DFT results

formula  symmetry  system  functional  remark  defect formation energy [eV]
Ag3In  C2/m  neutral Ag vacancy (site 1 of 3), 32-atom cell, In-rich  hybrid DFT (HSE06)  doubtful: it includes the strain energy of another functional's geometry  0.6
Ca$_{2}$Pt$_{4}$AgGa$_{3}$  P$\bar{4}$m2, No. 115  neutral Ca interstitial, 40-atom supercell, referenced to the pure elements  PET-OMat-S (machine-learned potential)  -  1.4
ZrGaAl  Pnma  neutral Zr interstitial, 24-atom cell, from the pure elements  MS1  doubtful: it includes the strain energy of another functional's geometry  6.2
Zr4NiCu  P4/mcc  neutral Cu vacancy, 24-atom cell, from the pure elements  hybrid DFT (HSE06)  doubtful: it includes the strain energy of another functional's geometry  1.1
CsSc$_{3}$Cu$_{2}$Te$_{6}$  C2/m, No. 12  neutral vacant Cu site, 36-atom supercell, referenced to the pure elements  DFT (LDA)  doubtful: it includes the strain energy of another functional's geometry  0.3
UBiTe  P4/nmm, No. 129  neutral vacant U site, 24-atom supercell, referenced to the pure elements  DFT (r2SCAN)  -  3.3
LaSAt  R-3m  neutral La interstitial, 24-atom cell, from the pure elements  r²SCAN+D3(BJ)  -  1.0
Sc$_{4}$BBrCl$_{4}$  C2/m, No. 12  neutral vacant Sc site (next to 1 B and 5 Cl), 30-atom supercell, referenced to the pure elements  r²SCAN+SOC  doubtful: it includes the strain energy of another functional's geometry  1.7
V5GaGe2  C2/c  neutral V vacancy (6-fold site), 32-atom cell, from the pure elements  r²SCAN+SOC  doubtful: it includes the strain energy of another functional's geometry  2.4
H$_{2}$MnAsO$_{5}$  C2/c, No. 15  neutral As antisite on the Mn site, 36-atom supercell, referenced to the pure elements  DFT (r2SCAN)  not the ground state  4.0
Ti$_{10}$Ge$_{3}$Si$_{3}$  Amm2, No. 38  neutral vacant Si site (site 2 of 2), 32-atom supercell, referenced to the pure elements  r²SCAN+SOC  doubtful: it includes the strain energy of another functional's geometry  4.2
Sc$_{4}$RuCo  I422, No. 97  neutral Sc antisite on the Co site, 24-atom supercell, referenced to the pure elements  DFT (PBEsol)  -  1.9
Ba$_{3}$MgY$_{3}$Se$_{8}$  R$\bar{3}$m, No. 166  neutral vacant Ba site, 30-atom supercell, referenced to the pure elements  hybrid DFT (HSE06)  doubtful: it includes the strain energy of another functional's geometry  1.9
CaCu2Al  R-3m  neutral H interstitial, 32-atom cell, from the pure elements  r²SCAN+D3(BJ)-ATM  doubtful: it includes the strain energy of another functional's geometry  -0.4
Cu$_{6}$BiO$_{8}$  Fm$\bar{3}$m, No. 225  neutral Bi interstitial, 30-atom supercell, referenced to the pure elements  hybrid DFT (HSE06)  doubtful: it includes the strain energy of another functional's geometry  2.1
TcBr$_{3}$  Pmmn, No. 59  neutral vacant Tc site, Br-rich environment, 32 atoms per supercell  DFT (LDA)  doubtful: it includes the strain energy of another functional's geometry  -1.7